compound  symmetry  method  bare plasma frequency ωpl [eV]  √⟨v_F²⟩ [×10⁵ m/s]  interconnect figure of merit ρλ [×10⁻¹⁶ Ω m²]  lowest plasma frequency ωp [eV]  maximum plasma energy ħω_p [eV]  electrical resistivity times electron mean free path (ρ·λ) for transport along the best axis [×10⁻¹⁶ Ω m²]
B1 Pt2 Rh4 Sc2  I4/mmm  r2SCAN meta-GGA  4.65  4.06  9.78  4.52  4.72  9.48
Mo1 Nb3 Ta6  P21/m  r2SCAN meta-GGA  5.13  3.96  8.17  5.01  5.25  7.64